Q: What does HISS+SOC give for Cd4S3Te (Cm)?
A: The computed smallest valence-to-conduction band gap at the same k-point is 1.536 eV.

Task: estimate the r2SCAN+SOC result for the (100) surface of Pt2Al (Pnma) (10.8 Å film).
Answer: electron work function 4.70 eV

Q: What does PET-OMat-S (machine-learned potential) give for Te substituting for Se (site 1 of 3) in a sheet of gallium selenide (GaSe) (site fraction 1/18)?
A: The substitutional energy is 0.46 eV.

Task: estimate the HSE06 hybrid DFT result for Sb substituting for Te in a sheet of HfZrS2Te2 (x_Sb = 8.33%) (remark: doubtful).
Answer: electron work function 5.06 eV

Task: estimate the DFT (PBEsol) result for Mo substituting for Zr (site 1 of 3) in hafnium zirconium nitride HfZr5N6 (P-6m2) (site fraction 1/20).
Answer: substitutional energy 3.04 eV

Q: What does rev-vdW-DF2 give for a sheet of MoReS3Se (P2/m) (1-layer-thick film)?
A: The DOS near EF (about ±0.2 eV) is 0.527 states/eV per atom.

Task: estimate the DFT (PBEsol) result for a neutral N interstitial defect in Ir3CuAl4 intermetallic (P4/mmm) (32-site supercell) (remark: doubtful: the average over energy may be far from the value at the Fermi level itself, and can even change the other way).
Answer: DOS near EF (about ±0.4 eV) 0.217 states/eV per atom

Task: estimate the DFT-LDA result for the (100) surface of potassium trisulfide (K2S3) (Cmc2_1) (t_film = 7.2 Å) (remark: doubtful: it includes the strain energy of another functional's geometry).
Answer: surface energy γ 0.35 J/m2

Task: estimate the HSE03 result for the (100) surface of niobium copper silicide Nb2CuSi2 (Immm) (t_film = 12.8 Å) (remark: doubtful: it includes the strain energy of another functional's geometry).
Answer: surface energy γ 2.46 J/m2

Task: estimate the r2SCAN meta-GGA result for SiO2 (P1).
Answer: lattice parameter along the a axis 4.918 Å, b 7.086 Å and cell parameter along the c axis 7.094 Å

Task: estimate the GAM result for S substituting for C (6-fold site) in Nb2VCN2 (P3m1) (site fraction 1/8).
Answer: DOS near EF (about ±0.4 eV) 0.444 states/eV per atom

Task: estimate the mBJ result for Nb substituting for Hf in hafnium nickel aluminum antimonide Hf2Ni2AlSb (Fdd2) (site fraction 1/8).
Answer: computed max. energy gap near EF 0.514 eV and computed electronic gap between occupied and empty levels 0.000 eV